Relaxed structures from a DFT study of Mo substituting for Ti at the (113) twin boundary in C54 TiSi2

They can include metastable forms and reference structures, such as a clean host or a free molecule. Learned potentials proposed many of the starting structures, and made any amorphous part.

A periodic cell (MoSi96Ti47), relaxed in r2SCAN with the first 20 atoms held:
144
Lattice="9.5151 0 0 3.6002 7.5218 0 0 0 28.5201" pbc="T T T"
Si 4.846 6.03 0.62
Si 9.604 6.03 0.62
Si 2.332 2.714 0.798
Si 7.089 2.714 0.798
Si 7.17 7.119 0.988
Si 11.927 7.119 0.988
Ti 4.736 3.611 1.325
Ti 9.494 3.611 1.325
Ti 1.089 0.76 1.959
Ti 5.847 0.76 1.959
Si 5.851 3.106 26.731
Si 10.609 3.106 26.731
Si 4.641 5.986 26.879
Si 9.398 5.986 26.879
Ti 3.598 1.864 27.319
Ti 8.355 1.864 27.319
Si 1.187 0.91 28.019
Si 5.945 0.91 28.019
Ti 2.397 4.916 28.019
Ti 7.155 4.916 28.019
Si 2.352 4.866 2.134
Si 7.109 4.865 2.133
Si 3.525 1.891 2.763
Si 8.283 1.891 2.762
Si 4.8 5.92 3.016
Si 9.556 5.921 3.015
Si 5.934 3.069 3.509
Si 10.692 3.068 3.507
Ti 7.148 7.048 3.67
Ti 11.905 7.048 3.67
Ti 3.54 4.155 4.305
Ti 8.297 4.156 4.304
Si 1.137 0.713 4.495
Si 5.896 0.713 4.495
Si 5.939 5.312 5.128
Si 10.697 5.312 5.123
Si 3.589 1.806 5.271
Si 8.344 1.808 5.269
Si 3.61 6.419 5.84
Si 8.368 6.422 5.841
Ti 10.709 2.947 6.049
Ti 5.951 2.946 6.052
Ti 2.366 0.043 6.63
Ti 7.122 0.046 6.631
Si 3.558 4.104 6.85
Si 8.311 4.108 6.849
Si 4.724 1.192 7.427
Si 9.479 1.193 7.418
Si 6.005 5.204 7.626
Si 10.761 5.207 7.613
Si 2.42 2.303 8.174
Si 7.18 2.31 8.181
Ti 3.601 6.363 8.383
Ti 8.349 6.362 8.385
Ti 4.778 3.44 9.001
Ti 9.543 3.442 8.982
Si 7.107 0.005 9.178
Si 5.954 7.517 9.177
Si 2.381 4.611 9.79
Si 7.144 4.605 9.813
Si 9.575 1.076 9.93
Si 4.809 1.063 9.952
Si 4.835 5.712 10.51
Si 9.619 5.688 10.468
Ti 7.129 2.247 10.721
Ti 2.389 2.267 10.706
Ti 7.17 6.813 11.34
Ti 11.952 6.813 11.307
Si 9.536 3.437 11.542
Si 4.764 3.448 11.569
Si 1.229 0.476 12.094
Si 5.961 0.453 12.18
Si 2.516 4.409 12.465
Si 7.316 4.399 12.482
Si 3.735 1.521 12.628
Si 8.501 1.514 12.619
Mo 9.569 5.609 12.928
Ti 4.801 5.685 13.043
Ti 10.73 2.601 13.74
Ti 5.956 2.632 13.758
Si 7.393 6.532 13.814
Si 11.901 6.614 13.761
Si 3.474 1.487 14.891
Si 8.255 1.5 14.878
Si 10.726 4.859 15.019
Si 5.988 4.843 15.08
Si 5.933 0.381 15.186
Si 1.177 0.394 15.279
Ti 8.348 3.959 15.525
Ti 3.585 3.935 15.568
Ti 12.009 6.782 16.233
Ti 7.182 6.802 16.266
Si 5.965 2.675 16.386
Si 10.726 2.679 16.369
Si 4.794 5.644 17.04
Si 9.551 5.632 17.007
Si 3.53 1.632 17.276
Si 8.292 1.611 17.271
Si 2.394 4.469 17.764
Si 7.153 4.457 17.753
Ti 1.183 0.489 17.945
Ti 5.937 0.478 17.905
Ti 4.796 3.377 18.57
Ti 9.554 3.369 18.564
Si 7.195 6.819 18.772
Si 11.958 6.817 18.757
Si 2.4 2.218 19.39
Si 7.152 2.211 19.381
Si 4.754 5.724 19.537
Si 9.515 5.718 19.523
Si 4.736 1.103 20.101
Si 9.486 1.105 20.11
Ti 2.396 4.58 20.31
Ti 7.154 4.574 20.306
Ti 5.982 7.479 20.902
Ti 10.738 7.476 20.893
Si 4.797 3.417 21.112
Si 9.555 3.416 21.109
Si 3.628 6.328 21.689
Si 8.386 6.327 21.684
Si 2.358 2.316 21.886
Si 7.113 2.315 21.881
Si 5.937 5.214 22.438
Si 10.693 5.214 22.439
Ti 4.765 1.157 22.649
Ti 9.522 1.16 22.651
Ti 3.582 4.074 23.259
Ti 8.34 4.072 23.259
Si 7.174 0 23.439
Si 6.017 7.521 23.442
Si 5.986 2.904 24.066
Si 10.744 2.906 24.067
Si 3.562 6.44 24.205
Si 8.32 6.44 24.202
Si 3.54 1.803 24.781
Si 8.297 1.802 24.782
Ti 5.993 5.253 24.974
Ti 10.75 5.254 24.973
Ti 1.191 0.7 25.586
Ti 5.949 0.7 25.585
Si 3.611 4.062 25.829
Si 8.369 4.062 25.828
Si 7.149 7.058 26.371
Si 11.907 7.057 26.371

A periodic cell (MoSi96Ti47), relaxed in r2SCAN with the first 20 atoms held:
144
Lattice="9.5151 0 0 3.6002 7.5218 0 0 0 28.5201" pbc="T T T"
Si 4.846 6.03 0.62
Si 9.604 6.03 0.62
Si 2.332 2.714 0.798
Si 7.089 2.714 0.798
Si 7.17 7.119 0.988
Si 11.927 7.119 0.988
Ti 4.736 3.611 1.325
Ti 9.494 3.611 1.325
Ti 1.089 0.76 1.959
Ti 5.847 0.76 1.959
Si 5.851 3.106 26.731
Si 10.609 3.106 26.731
Si 4.641 5.986 26.879
Si 9.398 5.986 26.879
Ti 3.598 1.864 27.319
Ti 8.355 1.864 27.319
Si 1.187 0.91 28.019
Si 5.945 0.91 28.019
Ti 2.397 4.916 28.019
Ti 7.155 4.916 28.019
Si 2.349 4.867 2.135
Si 7.105 4.867 2.134
Si 3.523 1.894 2.761
Si 8.28 1.894 2.764
Si 4.792 5.923 3.017
Si 9.551 5.923 3.016
Si 5.927 3.072 3.51
Si 10.685 3.073 3.512
Ti 7.141 7.052 3.672
Ti 11.898 7.051 3.673
Ti 3.531 4.161 4.311
Ti 8.289 4.161 4.307
Si 1.128 0.719 4.5
Si 5.886 0.718 4.497
Si 5.93 5.32 5.128
Si 10.685 5.32 5.128
Si 3.577 1.808 5.267
Si 8.333 1.811 5.271
Si 3.599 6.432 5.848
Si 8.353 6.428 5.848
Ti 5.939 2.954 6.05
Ti 10.691 2.955 6.056
Ti 2.351 0.057 6.643
Ti 7.106 0.054 6.639
Si 8.291 4.119 6.85
Si 3.545 4.121 6.855
Si 4.701 1.208 7.425
Si 9.467 1.199 7.428
Si 5.988 5.214 7.618
Si 10.736 5.212 7.625
Si 2.429 2.292 8.162
Si 7.165 2.317 8.173
Ti 3.577 6.365 8.395
Ti 8.331 6.374 8.393
Ti 4.761 3.451 8.994
Ti 9.515 3.452 8.99
Si 2.329 0.001 9.184
Si 7.089 0.003 9.183
Si 2.335 4.623 9.832
Si 7.116 4.617 9.8
Si 4.793 1.082 9.942
Si 9.547 1.086 9.941
Si 4.801 5.727 10.519
Si 9.567 5.711 10.504
Mo 2.367 2.252 10.695
Ti 7.119 2.268 10.707
Ti 7.163 6.816 11.32
Ti 11.921 6.818 11.326
Si 9.525 3.443 11.558
Si 4.762 3.465 11.56
Si 1.192 0.478 12.123
Si 5.961 0.456 12.121
Si 2.513 4.409 12.464
Si 7.267 4.414 12.471
Si 3.737 1.523 12.605
Si 8.476 1.527 12.616
Ti 9.535 5.636 13.036
Ti 4.768 5.656 13.043
Ti 5.951 2.607 13.74
Ti 10.719 2.608 13.755
Si 7.195 6.6 13.753
Si 11.929 6.617 13.762
Si 3.498 1.498 14.87
Si 8.266 1.496 14.879
Si 6.014 4.81 15.053
Si 10.772 4.817 15.057
Si 5.942 0.405 15.231
Si 1.192 0.405 15.256
Ti 3.616 3.917 15.575
Ti 8.372 3.922 15.57
Ti 7.257 6.77 16.21
Ti 12.023 6.768 16.22
Si 6.003 2.659 16.382
Si 10.761 2.66 16.391
Si 4.829 5.63 17.024
Si 9.584 5.63 17.021
Si 3.56 1.607 17.269
Si 8.316 1.606 17.273
Si 2.426 4.453 17.765
Si 7.182 4.452 17.762
Ti 1.211 0.476 17.93
Ti 5.969 0.476 17.921
Ti 4.823 3.365 18.563
Ti 9.58 3.366 18.566
Si 7.225 6.809 18.75
Si 11.982 6.81 18.754
Si 2.427 2.207 19.385
Si 7.182 2.206 19.386
Si 4.777 5.713 19.529
Si 9.535 5.715 19.529
Si 4.757 1.097 20.101
Si 9.514 1.098 20.104
Ti 2.417 4.573 20.308
Ti 7.175 4.573 20.307
Ti 6.004 7.471 20.892
Ti 10.762 7.471 20.893
Si 4.817 3.411 21.109
Si 9.574 3.411 21.11
Si 3.649 6.324 21.685
Si 8.407 6.323 21.683
Si 2.372 2.309 21.882
Si 7.13 2.309 21.882
Si 5.953 5.21 22.437
Si 10.71 5.21 22.438
Ti 4.779 1.155 22.648
Ti 9.537 1.155 22.649
Ti 3.597 4.069 23.256
Ti 8.354 4.069 23.256
Si 6.029 7.518 23.438
Si 10.786 7.518 23.439
Si 5.998 2.903 24.066
Si 10.756 2.903 24.066
Si 3.571 6.437 24.203
Si 8.328 6.438 24.202
Si 3.55 1.799 24.779
Si 8.308 1.8 24.78
Ti 5.999 5.252 24.973
Ti 10.756 5.252 24.973
Ti 1.2 0.698 25.584
Ti 5.957 0.698 25.584
Si 3.615 4.06 25.828
Si 8.373 4.06 25.828
Si 7.154 7.057 26.37
Si 11.912 7.056 26.371

A periodic cell (MoSi96Ti47), relaxed in r2SCAN with the first 20 atoms held:
144
Lattice="9.5151 0 0 3.6002 7.5218 0 0 0 28.5201" pbc="T T T"
Si 4.846 6.03 0.62
Si 9.604 6.03 0.62
Si 2.332 2.714 0.798
Si 7.089 2.714 0.798
Si 7.17 7.119 0.988
Si 11.927 7.119 0.988
Ti 4.736 3.611 1.325
Ti 9.494 3.611 1.325
Ti 1.089 0.76 1.959
Ti 5.847 0.76 1.959
Si 5.851 3.106 26.731
Si 10.609 3.106 26.731
Si 4.641 5.986 26.879
Si 9.398 5.986 26.879
Ti 3.598 1.864 27.319
Ti 8.355 1.864 27.319
Si 1.187 0.91 28.019
Si 5.945 0.91 28.019
Ti 2.397 4.916 28.019
Ti 7.155 4.916 28.019
Si 2.347 4.867 2.134
Si 7.105 4.867 2.135
Si 3.522 1.893 2.762
Si 8.281 1.894 2.763
Si 4.793 5.922 3.016
Si 9.55 5.921 3.015
Si 5.926 3.071 3.511
Si 10.684 3.072 3.512
Ti 7.139 7.051 3.672
Ti 11.896 7.051 3.671
Ti 3.531 4.16 4.307
Ti 8.289 4.16 4.31
Si 1.125 0.719 4.497
Si 5.883 0.716 4.498
Si 5.929 5.318 5.128
Si 10.685 5.319 5.127
Si 3.572 1.81 5.269
Si 8.33 1.808 5.27
Si 3.598 6.428 5.841
Si 8.354 6.428 5.848
Ti 5.933 2.951 6.052
Ti 10.69 2.952 6.055
Ti 2.348 0.053 6.633
Ti 7.107 0.051 6.637
Si 3.536 4.117 6.849
Si 8.293 4.117 6.854
Si 4.697 1.202 7.425
Si 9.457 1.198 7.427
Si 5.979 5.214 7.619
Si 10.733 5.215 7.625
Si 2.404 2.311 8.176
Si 7.159 2.321 8.178
Ti 3.571 6.369 8.386
Ti 8.33 6.371 8.396
Ti 4.75 3.461 8.998
Ti 9.51 3.452 9
Si 2.319 0.006 9.179
Si 7.048 0.009 9.186
Si 2.35 4.614 9.794
Si 7.109 4.618 9.8
Si 4.784 1.085 9.94
Si 9.571 1.072 9.944
Si 4.792 5.727 10.515
Si 9.552 5.715 10.519
Ti 2.349 2.266 10.712
Ti 7.107 2.267 10.708
Ti 7.152 6.818 11.329
Mo 11.901 6.831 11.31
Si 4.736 3.456 11.569
Si 9.495 3.452 11.564
Si 1.212 0.468 12.134
Si 5.949 0.463 12.11
Si 2.528 4.41 12.413
Si 7.255 4.41 12.468
Si 3.701 1.533 12.621
Si 8.456 1.537 12.616
Ti 4.764 5.643 13.039
Ti 9.506 5.652 13.051
Ti 10.713 2.61 13.748
Ti 5.965 2.589 13.751
Si 7.151 6.608 13.766
Si 11.933 6.573 13.754
Si 3.524 1.493 14.884
Si 8.267 1.482 14.872
Si 6.017 4.81 15.053
Si 10.762 4.812 15.06
Si 1.195 0.406 15.252
Si 5.945 0.399 15.261
Ti 3.616 3.92 15.574
Ti 8.372 3.905 15.588
Ti 7.274 6.764 16.223
Ti 12.031 6.764 16.208
Si 6.013 2.657 16.393
Si 10.772 2.652 16.387
Si 4.837 5.627 17.025
Si 9.589 5.63 17.026
Si 3.564 1.602 17.279
Si 8.315 1.6 17.272
Si 2.433 4.452 17.768
Si 7.185 4.455 17.772
Ti 1.217 0.473 17.93
Ti 5.973 0.475 17.936
Ti 4.827 3.364 18.569
Ti 9.584 3.362 18.562
Si 7.231 6.808 18.759
Si 11.986 6.807 18.751
Si 2.428 2.205 19.389
Si 7.188 2.206 19.389
Si 4.782 5.713 19.532
Si 9.54 5.71 19.532
Si 4.76 1.097 20.108
Si 9.517 1.094 20.105
Ti 2.421 4.572 20.309
Ti 7.178 4.572 20.314
Ti 6.007 7.47 20.896
Ti 10.765 7.47 20.894
Si 4.819 3.411 21.113
Si 9.577 3.409 21.11
Si 3.651 6.323 21.686
Si 8.409 6.323 21.688
Si 2.375 2.308 21.885
Si 7.132 2.308 21.885
Si 5.955 5.209 22.44
Si 10.713 5.208 22.438
Ti 4.781 1.154 22.652
Ti 9.539 1.154 22.651
Ti 3.599 4.069 23.258
Ti 8.357 4.069 23.257
Si 6.03 7.517 23.441
Si 10.788 7.517 23.44
Si 6 2.903 24.067
Si 10.757 2.903 24.066
Si 3.572 6.436 24.204
Si 8.33 6.436 24.204
Si 3.551 1.799 24.781
Si 8.309 1.799 24.78
Ti 6 5.252 24.975
Ti 10.757 5.252 24.975
Ti 1.2 0.698 25.585
Ti 5.958 0.698 25.585
Si 3.615 4.06 25.829
Si 8.373 4.06 25.828
Si 7.154 7.057 26.372
Si 11.912 7.057 26.372

A periodic cell (MoSi96Ti47), relaxed in r2SCAN with the first 20 atoms held:
144
Lattice="9.5151 0 0 3.6002 7.5218 0 0 0 28.5201" pbc="T T T"
Si 4.846 6.03 0.62
Si 9.604 6.03 0.62
Si 2.332 2.714 0.798
Si 7.089 2.714 0.798
Si 7.17 7.119 0.988
Si 11.927 7.119 0.988
Ti 4.736 3.611 1.325
Ti 9.494 3.611 1.325
Ti 1.089 0.76 1.959
Ti 5.847 0.76 1.959
Si 5.851 3.106 26.731
Si 10.609 3.106 26.731
Si 4.641 5.986 26.879
Si 9.398 5.986 26.879
Ti 3.598 1.864 27.319
Ti 8.355 1.864 27.319
Si 1.187 0.91 28.019
Si 5.945 0.91 28.019
Ti 2.397 4.916 28.019
Ti 7.155 4.916 28.019
Si 2.344 4.865 2.134
Si 7.101 4.865 2.134
Si 3.521 1.892 2.764
Si 8.278 1.892 2.764
Si 4.786 5.92 3.015
Si 9.544 5.919 3.016
Si 5.923 3.069 3.512
Si 10.681 3.069 3.511
Ti 7.131 7.049 3.671
Ti 11.889 7.048 3.671
Ti 3.524 4.157 4.308
Ti 8.282 4.156 4.309
Si 1.115 0.713 4.497
Si 5.872 0.713 4.497
Si 5.918 5.313 5.129
Si 10.676 5.313 5.129
Si 3.561 1.806 5.272
Si 8.319 1.805 5.273
Si 3.585 6.421 5.846
Si 8.342 6.421 5.845
Ti 5.921 2.946 6.054
Ti 10.677 2.946 6.053
Ti 2.335 0.046 6.635
Ti 7.092 0.046 6.638
Si 3.519 4.107 6.852
Si 8.276 4.107 6.855
Si 4.689 1.194 7.428
Si 9.444 1.194 7.429
Si 5.961 5.205 7.624
Si 10.717 5.205 7.624
Si 2.384 2.306 8.179
Si 7.139 2.305 8.185
Ti 3.553 6.36 8.391
Ti 8.309 6.361 8.389
Ti 4.734 3.447 9
Ti 9.495 3.442 9.001
Si 5.901 7.517 9.179
Si 10.66 7.514 9.184
Si 2.33 4.609 9.805
Si 7.088 4.608 9.809
Si 4.76 1.08 9.942
Si 9.516 1.073 9.946
Si 4.777 5.714 10.524
Si 9.531 5.709 10.517
Ti 2.332 2.257 10.714
Ti 7.09 2.254 10.725
Ti 7.128 6.816 11.316
Ti 11.89 6.811 11.33
Si 9.474 3.446 11.578
Si 4.711 3.454 11.575
Si 5.931 0.448 12.102
Si 1.179 0.452 12.106
Si 2.453 4.415 12.441
Si 7.212 4.415 12.443
Si 3.686 1.519 12.618
Si 8.455 1.508 12.627
Ti 9.464 5.639 13.051
Ti 4.704 5.654 13.073
Si 7.096 6.633 13.748
Ti 5.942 2.59 13.754
Ti 10.71 2.595 13.768
Si 11.772 6.628 13.775
Si 3.549 1.49 14.877
Si 8.293 1.5 14.887
Si 6.053 4.797 15.039
Si 10.761 4.845 15.058
Si 5.979 0.332 15.225
Si 1.188 0.388 15.293
Ti 3.642 3.893 15.607
Ti 8.402 3.891 15.629
Ti 7.297 6.76 16.212
Mo 12.085 6.801 16.233
Si 6.045 2.629 16.39
Si 1.282 2.659 16.396
Si 4.848 5.643 16.998
Si 9.607 5.634 17.027
Si 3.582 1.597 17.279
Si 8.326 1.624 17.283
Si 2.457 4.459 17.779
Si 7.213 4.452 17.779
Ti 6.008 0.468 17.936
Ti 1.24 0.474 17.953
Ti 4.843 3.367 18.559
Ti 9.611 3.369 18.57
Si 7.257 6.81 18.759
Si 12.033 6.795 18.779
Si 2.462 2.21 19.399
Si 7.204 2.204 19.398
Si 4.799 5.725 19.522
Si 9.565 5.72 19.533
Si 4.781 1.098 20.108
Si 9.54 1.107 20.114
Ti 2.44 4.578 20.311
Ti 7.193 4.576 20.311
Ti 6.03 7.475 20.898
Ti 10.781 7.476 20.898
Si 4.832 3.413 21.107
Si 9.594 3.416 21.114
Si 3.673 6.326 21.688
Si 8.426 6.327 21.69
Si 2.389 2.311 21.889
Si 7.145 2.311 21.892
Si 5.972 5.211 22.44
Si 10.73 5.213 22.441
Ti 4.793 1.157 22.653
Ti 9.551 1.157 22.654
Ti 3.613 4.07 23.257
Ti 8.37 4.071 23.259
Si 6.04 7.519 23.442
Si 10.798 7.52 23.442
Si 6.01 2.906 24.069
Si 10.768 2.906 24.068
Si 3.58 6.437 24.206
Si 8.338 6.438 24.206
Si 3.56 1.8 24.781
Si 8.318 1.8 24.782
Ti 6.005 5.254 24.976
Ti 10.762 5.254 24.976
Ti 1.207 0.699 25.585
Ti 5.965 0.699 25.586
Si 3.617 4.061 25.828
Si 8.375 4.061 25.829
Si 7.158 7.058 26.373
Si 11.916 7.058 26.372

A periodic cell (MoSi96Ti47), relaxed in r2SCAN with the first 20 atoms held:
144
Lattice="9.5151 0 0 3.6002 7.5218 0 0 0 28.5201" pbc="T T T"
Si 4.846 6.03 0.62
Si 9.604 6.03 0.62
Si 2.332 2.714 0.798
Si 7.089 2.714 0.798
Si 7.17 7.119 0.988
Si 11.927 7.119 0.988
Ti 4.736 3.611 1.325
Ti 9.494 3.611 1.325
Ti 1.089 0.76 1.959
Ti 5.847 0.76 1.959
Si 5.851 3.106 26.731
Si 10.609 3.106 26.731
Si 4.641 5.986 26.879
Si 9.398 5.986 26.879
Ti 3.598 1.864 27.319
Ti 8.355 1.864 27.319
Si 1.187 0.91 28.019
Si 5.945 0.91 28.019
Ti 2.397 4.916 28.019
Ti 7.155 4.916 28.019
Si 2.346 4.867 2.134
Si 7.103 4.867 2.134
Si 3.522 1.894 2.764
Si 8.28 1.894 2.763
Si 4.79 5.922 3.016
Si 9.547 5.922 3.015
Si 5.925 3.072 3.51
Si 10.683 3.072 3.511
Ti 7.136 7.051 3.671
Ti 11.894 7.052 3.67
Ti 3.528 4.16 4.308
Ti 8.285 4.16 4.307
Si 1.122 0.717 4.497
Si 5.878 0.717 4.496
Si 5.923 5.318 5.129
Si 10.681 5.319 5.126
Si 3.569 1.81 5.272
Si 8.325 1.812 5.271
Si 3.591 6.428 5.845
Si 8.348 6.428 5.845
Ti 5.928 2.951 6.052
Ti 10.687 2.953 6.051
Ti 2.344 0.051 6.636
Ti 7.099 0.053 6.633
Si 3.531 4.114 6.853
Si 8.284 4.114 6.851
Si 4.697 1.201 7.429
Si 9.455 1.201 7.424
Si 5.972 5.212 7.626
Si 10.727 5.215 7.618
Si 2.393 2.314 8.178
Si 7.15 2.315 8.18
Ti 3.566 6.371 8.39
Ti 8.32 6.368 8.39
Ti 4.745 3.453 9.004
Ti 9.505 3.457 8.994
Si 2.318 0.001 9.183
Si 7.069 0.006 9.174
Si 2.342 4.621 9.797
Si 7.098 4.617 9.812
Si 4.777 1.082 9.949
Si 9.535 1.091 9.937
Si 4.791 5.72 10.526
Si 9.551 5.726 10.522
Ti 2.345 2.269 10.711
Ti 7.105 2.265 10.718
Ti 7.147 6.812 11.325
Ti 11.904 6.837 11.305
Si 4.715 3.454 11.581
Si 9.491 3.466 11.563
Si 1.199 0.455 12.104
Si 5.952 0.464 12.129
Si 2.454 4.452 12.378
Si 7.255 4.4 12.475
Si 3.696 1.504 12.609
Si 8.477 1.539 12.613
Ti 4.712 5.649 13.074
Ti 9.518 5.644 13.078
Ti 10.746 2.605 13.742
Si 11.868 6.688 13.735
Ti 5.924 2.612 13.768
Si 7.152 6.58 13.755
Si 3.544 1.508 14.868
Si 8.288 1.49 14.875
Si 10.895 4.786 15.038
Si 5.982 4.792 15.066
Si 1.228 0.401 15.246
Si 5.925 0.395 15.234
Ti 8.389 3.905 15.569
Mo 3.643 3.832 15.786
Ti 7.269 6.75 16.212
Ti 12.058 6.758 16.209
Si 1.284 2.64 16.401
Si 6.039 2.638 16.407
Si 4.862 5.638 17.034
Si 9.62 5.626 16.991
Si 3.568 1.588 17.279
Si 8.334 1.593 17.278
Si 2.388 4.465 17.808
Si 7.196 4.45 17.768
Ti 1.22 0.466 17.943
Ti 5.986 0.469 17.932
Ti 4.822 3.36 18.568
Ti 9.585 3.36 18.561
Si 7.242 6.797 18.757
Si 12 6.81 18.76
Si 2.438 2.205 19.39
Si 7.196 2.204 19.391
Si 4.795 5.704 19.545
Si 9.543 5.714 19.522
Si 4.767 1.092 20.109
Si 9.529 1.099 20.112
Ti 2.429 4.57 20.328
Ti 7.191 4.569 20.315
Ti 6.015 7.47 20.895
Ti 10.771 7.466 20.896
Si 4.83 3.404 21.118
Si 9.584 3.41 21.11
Si 3.657 6.324 21.693
Si 8.419 6.32 21.688
Si 2.379 2.307 21.888
Si 7.138 2.305 21.885
Si 5.964 5.207 22.44
Si 10.719 5.207 22.445
Ti 4.787 1.151 22.653
Ti 9.545 1.153 22.654
Ti 3.605 4.068 23.26
Ti 8.361 4.066 23.258
Si 6.034 7.516 23.441
Si 10.792 7.516 23.442
Si 6.005 2.902 24.068
Si 10.762 2.902 24.068
Si 3.576 6.435 24.206
Si 8.333 6.434 24.205
Si 3.555 1.798 24.781
Si 8.312 1.799 24.781
Ti 6.002 5.251 24.976
Ti 10.76 5.251 24.977
Ti 1.203 0.697 25.585
Ti 5.96 0.697 25.585
Si 3.617 4.059 25.83
Si 8.374 4.059 25.829
Si 7.156 7.056 26.372
Si 11.913 7.058 26.372

A periodic cell (MoSi96Ti47), relaxed in r2SCAN with the first 20 atoms held:
144
Lattice="9.5151 0 0 3.6002 7.5218 0 0 0 28.5201" pbc="T T T"
Si 4.846 6.03 0.62
Si 9.604 6.03 0.62
Si 2.332 2.714 0.798
Si 7.089 2.714 0.798
Si 7.17 7.119 0.988
Si 11.927 7.119 0.988
Ti 4.736 3.611 1.325
Ti 9.494 3.611 1.325
Ti 1.089 0.76 1.959
Ti 5.847 0.76 1.959
Si 5.851 3.106 26.731
Si 10.609 3.106 26.731
Si 4.641 5.986 26.879
Si 9.398 5.986 26.879
Ti 3.598 1.864 27.319
Ti 8.355 1.864 27.319
Si 1.187 0.91 28.019
Si 5.945 0.91 28.019
Ti 2.397 4.916 28.019
Ti 7.155 4.916 28.019
Si 2.35 4.867 2.135
Si 7.106 4.867 2.136
Si 3.523 1.895 2.765
Si 8.281 1.895 2.766
Si 4.795 5.923 3.018
Si 9.552 5.922 3.018
Si 5.927 3.073 3.514
Si 10.686 3.074 3.512
Ti 7.142 7.052 3.674
Ti 11.899 7.052 3.675
Ti 3.531 4.163 4.311
Ti 8.29 4.162 4.314
Si 1.129 0.719 4.499
Si 5.887 0.719 4.5
Si 5.929 5.322 5.134
Si 10.687 5.322 5.135
Si 3.576 1.814 5.274
Si 8.336 1.812 5.278
Si 3.598 6.434 5.853
Si 8.356 6.43 5.851
Ti 5.94 2.955 6.057
Ti 10.696 2.955 6.055
Ti 2.35 0.058 6.64
Ti 7.109 0.057 6.643
Si 3.541 4.119 6.857
Si 8.3 4.116 6.862
Si 4.708 1.204 7.43
Si 9.463 1.209 7.442
Si 5.986 5.222 7.629
Si 10.742 5.217 7.634
Si 2.405 2.322 8.181
Si 7.162 2.322 8.19
Ti 3.576 6.375 8.402
Ti 8.339 6.375 8.399
Ti 4.761 3.465 9
Ti 9.519 3.455 9.016
Si 2.326 0.018 9.185
Si 7.091 0.015 9.195
Si 2.357 4.622 9.817
Si 7.115 4.629 9.816
Si 4.787 1.096 9.942
Si 9.557 1.087 9.972
Si 4.811 5.73 10.525
Si 9.573 5.729 10.527
Ti 2.355 2.276 10.714
Ti 7.123 2.283 10.727
Ti 7.152 6.841 11.327
Ti 11.916 6.823 11.346
Si 4.736 3.473 11.563
Si 9.486 3.471 11.605
Si 5.965 0.468 12.092
Si 1.218 0.489 12.196
Si 2.55 4.375 12.54
Si 7.251 4.432 12.471
Si 3.717 1.537 12.613
Si 8.464 1.543 12.643
Ti 4.769 5.654 13.06
Ti 9.518 5.662 13.064
Ti 5.954 2.604 13.76
Mo 10.719 2.615 13.758
Si 7.153 6.63 13.759
Si 11.959 6.59 13.775
Si 3.504 1.507 14.867
Si 8.208 1.477 14.892
Si 6.033 4.807 15.053
Si 10.75 4.82 15.059
Si 1.172 0.356 15.156
Si 5.934 0.381 15.255
Ti 3.609 3.922 15.56
Ti 8.372 3.896 15.575
Ti 7.254 6.774 16.21
Ti 12.008 6.763 16.225
Si 10.765 2.629 16.368
Si 5.998 2.655 16.391
Si 4.827 5.628 17.017
Si 9.567 5.629 17.02
Si 3.54 1.615 17.26
Si 8.317 1.604 17.272
Si 2.416 4.449 17.748
Si 7.174 4.454 17.76
Ti 1.205 0.474 17.902
Ti 5.958 0.475 17.927
Ti 4.814 3.365 18.559
Ti 9.575 3.365 18.551
Si 7.216 6.809 18.745
Si 11.976 6.807 18.75
Si 2.419 2.199 19.38
Si 7.175 2.208 19.383
Si 4.771 5.714 19.522
Si 9.525 5.714 19.526
Si 4.748 1.098 20.101
Si 9.512 1.094 20.092
Ti 2.409 4.571 20.298
Ti 7.167 4.573 20.304
Ti 5.997 7.47 20.888
Ti 10.756 7.471 20.889
Si 4.811 3.411 21.105
Si 9.567 3.409 21.1
Si 3.642 6.322 21.678
Si 8.401 6.323 21.681
Si 2.366 2.309 21.879
Si 7.124 2.31 21.879
Si 5.948 5.21 22.434
Si 10.707 5.207 22.432
Ti 4.774 1.155 22.645
Ti 9.531 1.154 22.643
Ti 3.593 4.068 23.254
Ti 8.351 4.068 23.253
Si 6.024 7.518 23.436
Si 10.782 7.517 23.435
Si 5.995 2.902 24.064
Si 10.752 2.901 24.062
Si 3.567 6.438 24.199
Si 8.325 6.436 24.2
Si 3.547 1.8 24.778
Si 8.305 1.799 24.777
Ti 5.996 5.252 24.971
Ti 10.753 5.252 24.97
Ti 1.197 0.698 25.584
Ti 5.955 0.698 25.583
Si 3.613 4.061 25.826
Si 8.371 4.06 25.826
Si 7.153 7.056 26.368
Si 11.911 7.056 26.368
